Be2Ru (P63/mmc, no. 194), (10-10)-oriented surface, 11.2 Å thick film / HSE03 / workfunction: 4.56 eV
Cs2PtH4 (P42/mnm, no. 136), neutral H-site vacancy (site 2 of 2), 28-atom supercell, referenced to the pure elements / MACE-MPA-0+D3(BJ) (machine-learned potential) / formation energy E_f: 1.36 eV
FeAlGe (P42/mmc, no. 131) / DFT (PBEsol) / density of states within about 0.4 eV of the Fermi energy: 0.686 states/eV per atom / modulus of rigidity (Hill average): 85.45 GPa / E_VRH: 215.0 GPa / elastic stiffness coefficient c11: 298.6 GPa / elastic stiffness coefficient c12: 41.44 GPa / elastic stiffness coefficient c13: 77.71 GPa
ZrTe2 (P63mc), As substituting for Te (site 2 of 2), 1 in 16 / r²SCAN+D3(BJ) / substitution energy: 0.89 eV
TiTaMo4 (Cmmm), (100) surface, 6.7 Å film / hybrid DFT (HSE06) / density of states within about 0.2 eV of the Fermi energy: 0.821 states/eV per atom
LaBiRu2O6 (Imm2, no. 44), neutral O-site vacancy (site 3 of 3), cell size N_atoms = 30 / HISS / total spin moment per cell: 6 μB / maximum site-projected spin moment: 1.018 μB
Au3Sb2 (Ibam, no. 72), As on the Sb site, sublattice concentration 1/12 / SOGGA11 (remark: doubtful: it includes the strain energy of another functional's geometry) / substitution energy: 0.49 eV
SrY4In5 (P4/mmm, no. 123), (110)-oriented surface, 8.0 Å thick film / HISS / density of states within about 0.2 eV of the Fermi energy: 0.630 states/eV per atom
SrCa3Zn (Cm, no. 8), (010)-oriented surface, 8.2 Å thick film / DFT (PBEsol) / surface energy: 0.57 J/m^2
kesterite CZGeS, Sc on the Zn site, sublattice concentration 1/5 / TASK / total spin moment per cell: 1 μB / maximum site-projected spin moment: 0.309 μB
Zr2PtNi (Pmn21, no. 31) / DFT (PBEsol) / ΔH_f: -0.78 eV per atom
ordered Zr0.5Ti1.5Ge (I4mm, no. 107) / DFT (r2SCAN) / density of states within about 0.2 eV of the Fermi energy: 0.950 states/eV per atom
Rb2CuAuBr6 (I4/mmm, no. 139) / DFT (PBEsol) / ΔH_f: -1.02 eV per atom
Ti6CoCu5 (Cmm2, no. 35), (010)-oriented surface, 6.5 Å thick film / optPBE-vdW / calculated band gap: 0.00 eV
Ga6NP5 (P3m1, no. 156), neutral Ga-site vacancy (site 2 of 6), 48-atom supercell, referenced to the pure elements / PBEsol+D3(BJ) (remark: doubtful: it includes the strain energy of another functional's geometry) / formation energy E_f: 4.04 eV
Y2ScCu3 (P4/mmm, no. 123), (101)-oriented surface, 12.7 Å thick film / HISS / density of states within about 0.2 eV of the Fermi energy: 0.505 states/eV per atom
Sn4Se5 (I4/m) / DFT (PBEsol) / ΔH_f: -0.38 eV per atom
Ni5AuCu2In4 (P3m1, no. 156), Co on the Cu site (next to 3 Au, 5 In and 6 Ni), sublattice concentration 1/6 / DFT (r2SCAN) / substitution energy: 0.26 eV
Ca3IrAl3Si2 (P-62m), (10-10) surface, 11.8 Å film / rMS-RPBEl (remark: doubtful: it includes the strain energy of another functional's geometry) / surface energy: 0.96 J/m^2
BaCoRhGe2 (I-4m2), (100) surface, 4.1 Å film / optPBE-vdW / density of states within about 0.2 eV of the Fermi energy: 0.688 states/eV per atom
Cs2NaYCl6 (Fm-3m) / DFT (PBEsol) / K_0: 21 GPa
diindium pentatelluride (C2/m, no. 12), 2D sheet, 2-layer stack / rVV10 / conduction band minimum below the vacuum level: 4.31 eV
Nb2VO6 (C2/m) / DFT (r2SCAN) (remark: doubtful) / directionally averaged hole effective mass (harmonic mean): 5.368 m₀
Zr4N3 (C2/m, no. 12), neutral N-site vacancy (site 2 of 2), Zr-rich case, periodic cell with 42 atoms / SOGGA11 (remark: doubtful: it includes the strain energy of another functional's geometry) / formation energy E_f: 0.03 eV
ScPd6Sn2 (P-62m, no. 189), neutral antisite Sc on the Pd sublattice (13-fold site), cell size N_atoms = 27 / HISS / density of states within about 0.4 eV of the Fermi energy: 0.229 states/eV per atom
AuAlS2 (P2/c, no. 13), (010)-oriented surface, 14.1 Å thick film / HSE03 / conduction band minimum below the vacuum level: 3.58 eV
Au8Ag3, (100) surface slab, ≈13-Å-thick layer, film plane {510} in the underlying cubic frame / DFT (PBEsol) / workfunction: 4.97 eV
ordered Hf0.25Zr0.75Se0.25Te1.75 (Pm, no. 6), neutral Te-site vacancy (site 5 of 7), 24-atom supercell, referenced to the pure elements / DFT (LDA) (remark: doubtful: it includes the strain energy of another functional's geometry) / formation energy E_f: 3.09 eV
La8Ge5Sb (I-4, no. 82) / DFT (r2SCAN) / a: 9.473 Å / c lattice constant: 9.412 Å
In5Ga2As2Sb5 (Cm), Ge substituting for In (site 3 of 5), 1 in 15 / DFT (PBEsol) / substitution energy: 0.68 eV
CmO2 (Fm-3m, no. 225) / hybrid DFT (HSE06) / maximum site-projected spin moment: 5.878 μB
Co2PdSe4 (C2/m, no. 12) / SCAN (remark: doubtful: it includes the strain energy of another functional's geometry) / mixing energy relative to Pd3Se4 and Co3Se4 in the C2/m structure: 6.662 meV atom⁻¹